Compound, Space group, Case, Functional, Result
SbAs3Te6, P21/m, (10-2) surface, r2SCAN+rVV10, ionization potential (IP) 4.8 eV
yttrium cobalt silicide YCoSi2, "Cmcm, #63", -, r2SCAN, net magnetic moment μ 0.0 μ_B/atom